Within r²SCAN ΔSCF on r²SCAN+rVV10 geometries, a surface W atom (bonded to 10 W, and to S of the adsorbate; level with the adsorbate-free surface's top heavy atom; one of 2 alike) beside reacted MeSH (split into CH3S (on W) and H (on W)) on W(110) (clean surface) (coverage = 0.88/nm2) (remark: its lab check passed, but had no case like this; other products may be lower) is found to have a W 4f7/2 binding energy (referenced to the Fermi level, calibrated to one measured line) of 31.18 eV, a W 4f7/2 core-level shift with respect to the substrate line of -0.21 eV, an initial-state component of the W 4f7/2 binding energy shift with respect to the substrate line of -0.04 eV and a final-state (screening) contribution to the W 4f7/2 binding energy shift from the substrate line of -0.17 eV.